| compound | space group | case | functional | remark | result |
|---|---|---|---|---|---|
| InGaNAs | P3m1, trigonal | - | DFT-PBE | without LO-TO splitting | highest phonon wavenumber at q = 0 (without LO–TO splitting) 466 cm^-1 |
| HfTi5N6 | P-1, triclinic | substitutional O on the N site (next to 2 Hf and 4 Ti), 1 in 12 | DFT-PBEsol | - | ΔE_sub -1.43 eV |